cubic MgPtAgIn (space group F-43m, No. 216) | r²SCAN (remark: without LO-TO splitting) | top zone-centre optical mode: 233 cm^-1
orthorhombic Mg₄NiRh (space group Cmmm, No. 65) | LDA | volume: 16 Å^3/atom
Pb2ZnSeS2 (space group C2/c), on the lattice of Pb2SnSeS2 | PBEsol (remark: doubtful: the gap is so narrow that the bands may be crossed or inverted) | theoretical band-gap energy: 0.1 eV
tetragonal Cs₂MgPbTe₄ (space group I-42m, No. 121) | r²SCAN | lowest optical phonon frequency at Γ (imaginary shown as negative): 39.89 cm^-1